DFT results

HISS predicts that orthorhombic Na2Pd3Se4 (No. 69) has a calculated smallest direct gap of 1.694 eV and a hole mass (harmonic mean over directions) of 0.784 m_e.
r²SCAN+SOC gives Zr4PdAu (Cmmm) a volume of 21 Å³/atom.
mTASK predicts that monoclinic Cs2TlInBr4 (No. 10) has a calculated smallest direct gap of 5.069 eV.
CAM-B3LYP predicts that CdSiPBi (I212121) (-1.2% uniaxial strain along [010]) has a calculated smallest direct gap of 2.701 eV, an energy relative to the unstrained cell of 0.806 meV/atom and a uniaxial stress, positive in tension of -0.782 GPa.
HSE06 gives Ta2W2CN3 (Pmm2) (remark: doubtful: it includes the strain energy of another functional's geometry) a formation energy of -0.5 eV/atom.
PBEsol predicts that Y2SiS (P4/mmm) (remark: without LO-TO splitting) has a highest zone-center phonon of 314 cm-1.
Hartree-Fock predicts that In5P4Sb (Cm) (+1% uniaxial strain along [100]) has a volume of 29 Å³/atom.
PET-OMAD-S (machine-learned potential) gives hexagonal HgScAu2Si2 (No. 187) a volume of 18 Å³/atom.
r2SCAN predicts that beta-BaHfP2O8 (remark: doubtful) has a hole mass (harmonic mean over directions) of 2.059 m_e.
SevenNet-l3i5 (machine-learned potential) predicts that orthorhombic HfZrTi2Nb2N6 (No. 38) has a bulk modulus of 270 GPa.
r²SCAN-L predicts that Nb2CrMn (Fm-3m) has a formation energy of 0.0 eV/atom.
PBEsol gives half-Heusler TiIrSb (No. 216) (remark: without LO-TO splitting) a highest zone-center phonon of 228 cm-1.